{"formula": "CaMg3O4", "sg": "#65", "xc": "r2SCAN meta-GGA", "calculated smallest direct gap [eV]": 4.936}
{"formula": "CsRbAl2S4", "sg": "#5", "xc": "r2SCAN meta-GGA", "effective mass of electrons [m0]": 0.35}
{"formula": "TaNO", "sg": "C2/m", "xc": "HSE06 hybrid DFT", "min. optical phonon freq. at Γ (imag. as negative) [1/cm]": 72.66}
{"formula": "BaSb2B2O7", "sg": "R32", "xc": "r2SCAN meta-GGA", "effective mass of electrons [m0]": 0.66}